According to RPBE, MoFeIn (I4mm) (on the lattice of MoFeAl) has a density of states within about 0.2 eV of the Fermi level of 0.834 states/eV per atom, a mean Fermi velocity of 2.906 10⁵ m/s, a spin polarisation near the Fermi level of 22.42 % and a largest spin moment on one atom of 1.026 μB.
According to PBE, rutile TiO2 (P42/mnm) has a calculated band gap of 1.85 eV. In the lab, it shows a band gap of 3.02 eV (rutile, indirect).
According to PET-MAD-S 1.6+D3(BJ) (machine-learned potential), In3Ga3AlSb7 (R3m) has a formation energy of -0.19 eV/atom.
According to PBE, GaAl5P5As (Cm) has a formation energy of -0.57 eV/atom.
According to r2SCAN, GeTe (P63mc) (remark: doubtful: it includes the strain energy of another functional's geometry) has an energy relative to the rocksalt structure of 121.9 meV/atom.
At the PBEsol level, Ti2PtNiSi2 (Pmn21) shows a lattice constant a of 3.700 Å, a lattice constant b of 6.195 Å, a lattice constant c of 7.174 Å, a density of 8.193 g/cm³, a mean distance to the nearest neighbour of 2.422 Å and a shortest distance from Ni to its first shell of neighbours of 2.339 Å.
At the PBE+U level, Ag2Co2Ge2O7 (Ama2) shows a lattice constant a of 14.43 Å, a lattice constant b of 9.722 Å and a lattice constant c of 5.252 Å.
At the r2SCAN+D3(BJ)-ATM level, MgZn3S4 (P3m1) shows a static dielectric constant of 7.9.
At the LDA level, Sn2CGe (Pmn21) (at 1 GPa) shows a density of states within about 0.2 eV of the Fermi level of 0.069 states/eV per atom.
At the PBE level, InAl3As4 (R3m) (biaxially strained by -1.6% in the (0001) plane) shows a calculated band gap of 0.78 eV.
At the HSE06@PBE level, wurtzite GaAs (P63mc) (+1% biaxial strain in the (10-10) plane) shows a calculated smallest direct gap of 1.046 eV. Experiment gives unstrained GaAs (F-43m) a band gap of 1.43 eV (bulk).
At the rSCAN level, Ta2GaAl (Pmmm) (biaxially strained by -2.25% in the (001) plane) shows a density of states within about 0.2 eV of the Fermi level of 0.363 states/eV per atom and a mean Fermi velocity of 6.228 10⁵ m/s.
At the rVV10 level, WMo3S12 (Pm) shows a formation energy of -0.41 eV/atom.
According to LDA, Ag2CuSn (P3m1) (remark: doubtful) has a density of states within about 0.4 eV of the Fermi level of 0.320 states/eV per atom.
At the Stillinger-Weber (force field) level, a sheet of WMoS4 (-0.5% biaxial strain in its plane) (remark: without LO-TO splitting) shows a highest zone-center phonon of 498 cm-1.
At the PBEsol level, PdPtGeSi (Pm) shows a shortest distance from Si to its first shell of neighbours of 2.408 Å and a longest distance from Si to its first shell of neighbours of 2.907 Å.